{"formula": "VTi5N6", "sg": "C2/m, monoclinic", "xc": "PBEsol", "density of states within about 0.4 eV of the Fermi level [states/eV per atom]": 0.463}
{"formula": "Mo6C5", "sg": "C2/m, monoclinic", "case": "P dopant on a C site (site 2 of 3), 1 in 15", "xc": "r²SCAN", "density of states within about 0.4 eV of the Fermi level [states/eV per atom]": 0.564}